Computed values

Si vacancy with added 4 H near the interface of SiO2 on the polar faces of 4H-SiC, 0.7 Å deep in 4H-SiC, interface 1, Si-face (0001) 4H-SiC/SiO2 by DFT (r2SCAN) (remark: one site in one model; a metastable level in HSE06; a broken-symmetry spin state; its depth differs with its charge; the same calculation in HSE06 missed its lab check) -> thermodynamic charge-state transition energy (+2/+1) measured from the valence band top of 4H-SiC 0.51 eV